Calculated properties

K40Cu8PtO16Se7 in I4/mmm, No. 139 by HSEsol → formation energy per atom -1.10 eV per atom
Ca2RuCl6 in C2/m, No. 12 by r2SCAN+rVV10 → formation energy per atom -2.02 eV per atom
Si2Te3Se in I-4 by DFT-r2SCAN → formation energy per atom -0.18 eV per atom
W2N in P63/mmc by DFT-r2SCAN → formation energy per atom -0.23 eV per atom; vs expt.: W2N (Fm-3m): formation enthalpy -17.2 kcal/mol (298 K)
Zr5CN4 in R-3m, No. 166 by DFT-r2SCAN → formation energy per atom -1.77 eV per atom
Hf4Ti3In2PbB6N2 in R-3m, No. 166 by DFT-r2SCAN → formation energy per atom -1.01 eV per atom
La2MgSnO6 in P21/c, No. 14 by r2SCAN+U → formation energy per atom -3.16 eV per atom
Rh2TiIn in I4/mmm, No. 139 by DFT-r2SCAN → formation energy per atom -0.77 eV per atom
Si (silicon) in P-31m, No. 162 by DFT-r2SCAN → formation energy per atom 0.09 eV per atom
Ir2Cu3 in R-3m by DFT-r2SCAN → formation energy per atom 0.07 eV per atom
TiInB in Cm, No. 8 by DFT-r2SCAN → formation energy per atom -0.64 eV per atom
K3BiS3 in P213, No. 198 by DFT-r2SCAN → formation energy per atom -1.14 eV per atom